compound	space group	theory	remark	relative energy vs. the R-3m polymorph [meV/atom]
SrCaO2	I4_1/amd	WC	doubtful: it includes the strain energy of another functional's geometry	6.18
MgCdO2	R3m	RPA@r²SCAN	-	93.31
InS	F-43m	MS-B86bl	doubtful: it includes the strain energy of another functional's geometry	340.1
CaMgSe2	R3m	r²SCANh	doubtful: it includes the strain energy of another functional's geometry	82.65
SiP (silicon phosphide)	R3m	HSE12s	doubtful: it includes the strain energy of another functional's geometry	-0.04